Calculated properties

1. triclinic ordered CaZr0.25Ti0.75SiO5 (P-1): r2SCAN with spin–orbit coupling spin splitting ΔEVB 0.00 meV, linear-in-k valence-band spin-splitting parameter 0.00 eV Å, spin-orbit-induced spin splitting in the conduction band 0.00 meV, spin-splitting coefficient αCB 0.00 eV Å
2. monoclinic Rb2Y2ZrSe6 (C2/m): r2SCAN with spin–orbit coupling spin splitting ΔEVB 0.00 meV, linear-in-k valence-band spin-splitting parameter 0.00 eV Å, spin-orbit-induced spin splitting in the conduction band 0.00 meV, spin-splitting coefficient αCB 0.00 eV Å
3. rhombohedral Tl3Sc3HfS8 (R-3m): r2SCAN with spin–orbit coupling spin splitting ΔEVB 0.00 meV, linear-in-k valence-band spin-splitting parameter 0.00 eV Å, spin-orbit-induced spin splitting in the conduction band 0.00 meV, spin-splitting coefficient αCB 0.00 eV Å
4. monoclinic LaBiS3 (P2_1/m): r2SCAN with spin–orbit coupling spin splitting ΔEVB 0.00 meV, linear-in-k valence-band spin-splitting parameter 0.00 eV Å, spin-orbit-induced spin splitting in the conduction band 0.00 meV, spin-splitting coefficient αCB 0.00 eV Å
5. monoclinic zinc aluminum selenide (ZnAl2Se4) (Pm): r2SCAN with spin–orbit coupling spin splitting ΔEVB 0.00 meV, spin-orbit-induced spin splitting in the conduction band 0.00 meV, spin-splitting coefficient αCB 0.13 eV Å
6. Rb2K2V2O7 (C2/m): r2SCAN with spin–orbit coupling spin splitting ΔEVB 0.00 meV, linear-in-k valence-band spin-splitting parameter 0.00 eV Å, spin-orbit-induced spin splitting in the conduction band 0.00 meV, spin-splitting coefficient αCB 0.00 eV Å
7. orthorhombic NaSF5 (Pnma): r2SCAN with spin–orbit coupling spin splitting ΔEVB 0.00 meV, linear-in-k valence-band spin-splitting parameter 0.00 eV Å, spin-orbit-induced spin splitting in the conduction band 0.00 meV, spin-splitting coefficient αCB 0.00 eV Å
8. monoclinic C9H7ClO2 (P2_1/c): r2SCAN with spin–orbit coupling spin splitting ΔEVB 0.00 meV, linear-in-k valence-band spin-splitting parameter 0.00 eV Å, spin-orbit-induced spin splitting in the conduction band 0.00 meV, spin-splitting coefficient αCB 0.00 eV Å
9. rhombohedral Na4SrSb2 (R-3m): r2SCAN with spin–orbit coupling spin splitting ΔEVB 0.00 meV, linear-in-k valence-band spin-splitting parameter 0.00 eV Å, spin-orbit-induced spin splitting in the conduction band 0.00 meV, spin-splitting coefficient αCB 0.00 eV Å
10. orthorhombic Rb2NaI3 (Immm): r2SCAN with spin–orbit coupling spin splitting ΔEVB 0.00 meV, linear-in-k valence-band spin-splitting parameter 0.00 eV Å, spin-orbit-induced spin splitting in the conduction band 0.00 meV, spin-splitting coefficient αCB 0.00 eV Å
11. orthorhombic Ba2MgHfS5 (Cmc2_1): r2SCAN with spin–orbit coupling spin splitting ΔEVB 0.00 meV, linear-in-k valence-band spin-splitting parameter 0.07 eV Å, spin-orbit-induced spin splitting in the conduction band 0.00 meV
12. monoclinic MgGeS3 (P2_1/c): r2SCAN with spin–orbit coupling spin splitting ΔEVB 0.00 meV, linear-in-k valence-band spin-splitting parameter 0.00 eV Å, spin-orbit-induced spin splitting in the conduction band 0.00 meV, spin-splitting coefficient αCB 0.00 eV Å
13. triclinic C18H38N4O8 (P-1): r2SCAN with spin–orbit coupling spin splitting ΔEVB 0.00 meV, linear-in-k valence-band spin-splitting parameter 0.00 eV Å, spin-orbit-induced spin splitting in the conduction band 0.00 meV, spin-splitting coefficient αCB 0.00 eV Å
14. MgInCl3 (Pnma): r2SCAN with spin–orbit coupling spin splitting ΔEVB 0.00 meV, linear-in-k valence-band spin-splitting parameter 0.00 eV Å, spin-orbit-induced spin splitting in the conduction band 0.00 meV, spin-splitting coefficient αCB 0.00 eV Å
15. monoclinic KLiMgS2 (C2/m): r2SCAN with spin–orbit coupling spin splitting ΔEVB 0.00 meV, linear-in-k valence-band spin-splitting parameter 0.00 eV Å, spin-orbit-induced spin splitting in the conduction band 0.00 meV, spin-splitting coefficient αCB 0.00 eV Å
16. trigonal K3CaMg2F9 (P-3m1): r2SCAN with spin–orbit coupling spin splitting ΔEVB 0.00 meV, linear-in-k valence-band spin-splitting parameter 0.00 eV Å, spin-orbit-induced spin splitting in the conduction band 0.00 meV, spin-splitting coefficient αCB 0.00 eV Å
17. monoclinic K2Ni(C4O2S2)2·2H2O (P2_1/c): r2SCAN with spin–orbit coupling spin splitting ΔEVB 0.00 meV, linear-in-k valence-band spin-splitting parameter 0.00 eV Å, spin-orbit-induced spin splitting in the conduction band 0.00 meV, spin-splitting coefficient αCB 0.00 eV Å
18. C15H11N3O6 (P-1): r2SCAN with spin–orbit coupling spin splitting ΔEVB 0.00 meV, linear-in-k valence-band spin-splitting parameter 0.00 eV Å, spin-orbit-induced spin splitting in the conduction band 0.00 meV, spin-splitting coefficient αCB 0.00 eV Å
19. rhombohedral ordered GeTe0.5Se0.5 (R3m): r2SCAN with spin–orbit coupling spin splitting ΔEVB 230 meV, spin-orbit-induced spin splitting in the conduction band 23 meV
20. CaAlO(BO3) (Ccc2): r2SCAN with spin–orbit coupling spin splitting ΔEVB 4 meV, spin-orbit-induced spin splitting in the conduction band 0.00 meV
21. monoclinic Rb2Zn3F8 (C2/m): r2SCAN with spin–orbit coupling spin splitting ΔEVB 0.00 meV, linear-in-k valence-band spin-splitting parameter 0.00 eV Å, spin-orbit-induced spin splitting in the conduction band 0.00 meV, spin-splitting coefficient αCB 0.00 eV Å
22. arcanite (sulfate of potash): r2SCAN with spin–orbit coupling spin splitting ΔEVB 0.00 meV, linear-in-k valence-band spin-splitting parameter 0.00 eV Å, spin-orbit-induced spin splitting in the conduction band 0.00 meV, spin-splitting coefficient αCB 0.00 eV Å
23. trigonal Ba3ZrSn2O9 (P-3m1): r2SCAN with spin–orbit coupling spin splitting ΔEVB 0.00 meV, linear-in-k valence-band spin-splitting parameter 0.00 eV Å, spin-orbit-induced spin splitting in the conduction band 0.00 meV, spin-splitting coefficient αCB 0.00 eV Å
24. Rb2NaAl3F12 (R-3m): r2SCAN with spin–orbit coupling spin splitting ΔEVB 0.00 meV, linear-in-k valence-band spin-splitting parameter 0.00 eV Å, spin-orbit-induced spin splitting in the conduction band 0.00 meV, spin-splitting coefficient αCB 0.00 eV Å